DFT results

* C17H11AuClN5Pt (space group Cmc21): r²SCAN+rVV10 calculated least direct gap with spin-orbit coupling 1.45 eV
* Ti-Ta-Nb compound TiTa2Nb5 (space group I4/mmm, tetragonal): r2SCAN reflectance (450 nm) 51 %, reflectance (550 nm) 47 %, reflectance (633 nm) 53 %, reflectance (650 nm) 56 %
* Sr2MnCu3Ge4 (strontium manganese copper germanide) (space group P-4m2, tetragonal): r2SCAN log moment slope with log volume 0.59, hydrostatic bulk modulus 75.0 GPa
* wittichenite Cu3BiS3: r2SCAN hole mass (along c) 0.65 m_e, hole mass (along a) 1.5 m_e, hole mass (along b) 4.2 m_e
* W-Ni-Rh compound WNi2Rh (space group I-4m2, tetragonal): r2SCAN unscreened plasma energy of free electrons 4.52 eV, sunlight absorbed by an opaque piece 39 %, daylight through a 10 nm film 11 %, width of hyperbolic range 0.00 eV, mean interband ε2 from 800 to 2500 nm 36
* Mg-Cu compound Mg3Cu5 (space group Cmmm, orthorhombic): r2SCAN width of hyperbolic range 0.00 eV, mean interband ε2 from 800 to 2500 nm 15
* Ta-W-Ir compound TaWIr6 (space group P4/mmm, tetragonal): r2SCAN resistivity times mean free path along worst axis 11.7 ×10⁻¹⁶ Ω m²
* RbSbSeO6 (space group P312): r²SCAN + SOC valence spin splitting 9 meV, conduction spin splitting 0.00 meV
* C11H15BF2 (space group P-1): r²SCAN+rVV10 formation energy -0.4 eV per atom
* Sr-Rh-Cu compound Sr2Rh2Cu3 (space group C2/m, monoclinic): r2SCAN nearest neighbours (Rh–Cu) 2.52 Å, nearest neighbours (Sr–Rh) 2.88 Å
* Y-Ga-Sn compound Y4Ga3Sn (space group Pmm2, orthorhombic), Sn-119 Mossbauer data: r2SCAN isomer shift against CaSnO3 or SnO2 (Sn) 1.78 mm/s, quadrupole splitting (Sn) 0.83 mm/s, field gradient Vzz (Sn) -10.0 ×10²¹ V/m², field gradient's asymmetry (Sn) 0.18
* Au4SnGe2 (gold tin germanide) (space group C2/m, monoclinic): r2SCAN volume 21 Å³ per atom